With r2SCAN, we obtain for NaPd3Ge2 in Imma, No. 74 an ε″ (interband, 3 eV) of 11 and an ε″ (interband, 5 eV) of 6.1.
With r2SCAN, we obtain for Ca3Pt5Zn6 in Pmmn, No. 59 an average volume per atom of 17.9 Å³/atom.
With r2SCAN, we obtain for VMnNi2 in P4/mmm, No. 123 a colour parameter L* of 84, a CIELAB a* (+ red, − green) of -2, a b* (CIELAB color) of 3 and a chroma C* of 4.
With r2SCAN, we obtain for CaMg3Cu in Cmmm, No. 65 a number of electrons in occupied 3d states per Cu atom of 9.9 and a DOS-weighted average of E − E_F over occupied Cu 3d states of -3.16 eV.
Calculations on C17H14FeO3 in P-1, No. 2 with HSE06 yield a calculated direct band gap of 3.25 eV and a calculated E_g (with SOC) of 3.25 eV.
With r2SCAN+U+rVV10, we obtain for InCrF3 in C2/m, No. 12 a paramagnetic Curie temperature θ_p of 10 K.
With r2SCAN, we obtain for CoIr5 in Amm2, No. 38 a DOS at E_F with SOC of 0.99 per eV per atom and an atomization energy per atom with SOC of 6.04 eV/atom.
Calculations on C9H18N2O4 in P21, No. 4 with r2SCAN+rVV10 yield a calculated direct band gap of 5.20 eV.